Calculated properties

Formula & Space group & Case & Theory & Remark & Electron work function [eV] \\
\hline
Ti₈Nb(0 0 1) slab & I4/mmm & 4.0 Å thick layer & DFT (r2SCAN) & - & 4.12 \\
Y₆SiTe₃S₂(0 1 0) slab & C2/m & 12.2 Å thick layer & DFT (PBEsol) & - & 2.90 \\
Sc₂PtPdGa₄(0 1 0) slab & Amm2 & 4.2 Å thick layer & DFT (r2SCAN) & - & 4.29 \\
SrPdAgSi₂(1 0 0) slab & I4̄m2 & 6.5 Å thick layer & r2SCAN+rVV10 & - & 3.92 \\
Sc2SiSe & R-3m & (11-20) surface, 5.7 Å film & vdW-DF2 & - & 3.88 \\
SrCd₂Ge₂(1 0 0) slab & I4/mmm & 4.5 Å thick layer & DFT (PBEsol) & - & 3.42 \\
RhPtCu₄(1 0 1) slab & P4/mmm & 10.5 Å thick layer & DFT (PBEsol) & - & 4.85 \\
YMnSiN(1 0 0) slab & P4/nmm & 3.6 Å thick layer & hybrid DFT (HSE06) & doubtful & 3.39 \\
MgCu₂In(101̄0) slab & P6₃/mmc & 11.3 Å thick layer & DFT (PBEsol) & - & 4.00 \\
La₂PtGa(1 0 0) slab & P2₁/m & 5.7 Å thick layer & r2SCAN+SOC & - & 2.65 \\
Ir₂Si(1 0 0) slab & Pnma & 13.1 Å thick layer & HSEsol & - & 5.01 \\
TaFe₄Al₃(1 1 0) slab & P4/mmm & 4.1 Å thick layer & DFT (r2SCAN) & - & 4.46 \\
MgNi6In5 & C2/m & (100) surface, 19.6 Å film & EV93 & - & 3.93 \\
CaRuCuSi2 & - & (100) film, about 8 Å thick, with Sr for the outermost Ca & BLYP & - & 2.85 \\
MgScCu₂ & - & slab model of the (101̄0) surface, ~11 Å thick, indexed on the ordered crystal's axes, outermost Cu replaced by Au & HISS+SOC & - & 4.06 \\
TiRhZn(112̄0) slab & P3̄m1 & 6.5 Å thick layer & hybrid DFT (HSE06) & - & 4.31 \\
ScHfTi2Sb2 & I4mm & (100) surface, 3.9 Å film & DFT (PBEsol) & - & 3.71 \\
TiNb₂C₂(1 1 0) slab & C2/c & 13.3 Å thick layer & DFT (PBEsol) & - & 3.66 \\
BaPtAl₂(112̄0) slab & R3m & 10.9 Å thick layer & optB88-vdW & - & 3.23 \\
SrPtIn(101̄0) slab & P6̄2m & 19.7 Å thick layer & DFT (LDA) & - & 2.12 \\
Ru₅Ir(101̄0) slab & P6̄2m & 16.2 Å thick layer & r2SCAN+SOC & - & 4.39 \\
NiAu₄Sn₁₀(101̄1) slab & R3̄m & 7.9 Å thick layer & SOGGA & - & 4.29 \\
MgScAu₂(1 1 0) slab & Fm3̄m & 14.0 Å thick layer & HSE12s & - & 3.81 \\
Sc₄TiAs₅(1 1 0) slab & I4/m & 11.9 Å thick layer & hybrid DFT (HSE06) & - & 3.66 \\
Fe5PtPdNi3 & P4mm & (110) surface, 3.7 Å film & hybrid DFT (HSE06) & - & 4.49 \\
Ti₃Al(1 0 0) slab & Pmmn & 9.2 Å thick layer & DFT (PBEsol) & - & 4.48 \\
LaTe₂S & - & 2D slab & DFT (r2SCAN) & doubtful & 4.91 \\
V₂Pt₃Pd(1 0 0) slab & Cmmm & 7.7 Å thick layer & DFT (PBEsol) & - & 5.06 \\
Ti₂ZrMoSe₈ & - & sulfur-for-selenium substitution (S_Se) (next to 1 Mo and 2 Ti) in a sheet, sublattice concentration 1/16 & DFT (PBEsol) & - & 5.28 \\
Mg4Y5Zn & P4/mmm & (101) surface, 10.8 Å film & r2SCAN+SOC & - & 3.18 \\
TiV₅(1 0 0) slab & Cmmm & 10.8 Å thick layer & hybrid DFT (HSE06) & - & 4.90 \\
ordered La₂Br₂.₅Cl₀.₅(0 1 0) slab & C2/m & 6.0 Å thick layer & TM & - & 2.77 \\